Calculated properties

With SevenNet-l3i5 (machine-learned potential), we obtain for MnNi6Hg (P4/mmm) a K_0 of 149 GPa. With rev-vdW-DF2, we obtain for Ga2TeSe (P63mc) a K_0 of 27 GPa. With PET-OMAD-S (machine-learned potential), we obtain for Ca2C (Fm-3m) a K_0 of 56 GPa. Calculations on Be2Zn2STe3 (R3m) with PET-OMat-S (machine-learned potential) yield a K_0 of 53 GPa. With PET-OMat-S (machine-learned potential), we obtain for Hf3Zr3Ge2Si (P-62m) a K_0 of 125 GPa. With HSE06 hybrid DFT, we obtain for HfNi4Hg (F-43m) a K_0 of 185 GPa. With GGA-PBEsol, we obtain for Co2Pt2PdMn2Ni (C2/m) a K_0 of 196 GPa. With r2SCAN meta-GGA, we obtain for La4Sn3 (R-3) (using the La4Zn3 cell parameters) a K_0 of 85 GPa.